Computed values

A Si atom (bonded to 4 O at 1.59 to 1.65 Å; 5.0 Å into the amorphous SiO2 from the interface) in a stack of β-phase Ga2O3(001) with an amorphous SiO2 overlayer was studied in PBEsol ΔSCF on HSE06 geometries (remark: atoms' shifts narrowly missed their lab check; one small model of the interface; the frozen core made Si's shifts 12% too large in test molecules), where its core-level Si 2p binding-energy shift (relative to the mean line inside the amorphous SiO2) equals 0.12 eV, its initial-state part of the Si 2p shift (relative to the mean line inside the amorphous SiO2) equals 0.14 eV and its final-state (screening) part of the Si 2p shift (relative to the mean line inside the amorphous SiO2) equals -0.02 eV.
the gas-phase dissociative electron attachment e⁻ + IrCp(CO)(NMe3) → IrCp(NMe3)⁻ (rearranged) + CO was studied in ωB97M-V//ωB97X-D3(BJ) (remark: not checked against measurements), where its thermochemical threshold energy at 0 K equals 2.61 eV.
Sr-site-substituted SrTiO3 in the perovskite structure (4 Ca per 8 f.u.) (one quasi-random cell, (001) film at -2% biaxial strain, space group P42mc, pseudocubic axes a ≤ b) was studied in PBEsol (remark: the same calculation in PBEsol on the r2SCAN+rVV10 structure missed its lab check; for one orientation of the dopants), where its optical permittivity along a equals 5.85, its optical permittivity along b equals 5.85 and its optical permittivity along c equals 5.13.
An O atom (bonded to 3 In and 1 Zn at 2.09 to 2.21 Å) in amorphous ternary oxide containing indium and zinc in a mole ratio of 2 to 1 (non-defective cell, melt-quench realization 2) was studied in r²SCAN with semicore states (remark: such values missed their lab check; a learned potential made the glass; the sign means little, as η is near 1), where its quadrupole coupling C_Q of ¹⁷O equals 2.29 MHz.